Computed values

NbW2MoS8 (Pmm2), neutral W vacancy (site 2 of 2), 24-atom cell, from the pure elements | r2SCAN+SOC (remark: doubtful: it includes the strain energy of another functional's geometry) | defect formation enthalpy ΔH_f: 6.64 eV
orthorhombic AsSbSeTe2 (Imm2) | LAK | calculated energy band gap: 0.00 eV